In2O3 in Pnma was studied in DFT-PBEsol (remark: doubtful: it includes the strain energy of another functional's geometry), where its structural energy difference relative to the Ia-3 form equals 216.8 meV atom⁻¹.